Q: What does r²SCAN give for an In atom (neighbours O at 2.04, 2.09, 2.11, 2.18 and 2.27 Å; nearest metal Ga at 2.84 Å) in amorphous phase of InGaZnO4 (3 K/ps quench) (no defects, quench #1) (remark: not checked against measurements; a learned potential made the glass)?
A: The initial-state In 1s binding-energy shift (relative to its element's mean in the defect-free film) is 0.19 eV.